Simulation summary

At the r2SCAN level, cleavage on the (110) plane of Pt2Si (space group I4/mmm) (cut between atomic planes 1.39 Å apart, with Pt outermost on one side and Si on the other) shows a broken-bond density of 36.1 per nm² and a longitudinal elastic constant normal to the plane of 447 GPa.
At the r2SCAN level, brittle cleavage parallel to the (101) crystallographic plane of zirconium trialuminide (space group I4/mmm, No. 139) (D023 structure, cut between atomic planes 0.49 Å apart, with Al outermost on both sides) shows a broken-bond density of 51.0 per nm² and a longitudinal elastic constant normal to the plane of 227 GPa.